{"formula": "KAlSn5", "sg": "P1", "xc": "r2SCAN+rVV10", "density [g/cm³]": 4.82, "energy above competing phases [meV/atom]": 45, "cohesive energy [eV/atom]": 3.26}
{"formula": "NdYO3", "sg": "Pnma", "xc": "r2SCAN", "density [g/cm³]": 6.28}
{"formula": "Mo3O6F2", "sg": "P2/m", "xc": "r2SCAN", "density [g/cm³]": 4.66, "energy above competing phases [meV/atom]": 101, "cohesive energy [eV/atom]": 5.42, "states at Fermi level [per eV per atom]": 0.18}
{"formula": "Mo8Si15", "sg": "C2/m", "xc": "r2SCAN", "density [g/cm³]": 6.38, "energy above competing phases [meV/atom]": 41, "cohesive energy [eV/atom]": 5.43, "states at Fermi level [per eV per atom]": 0.18}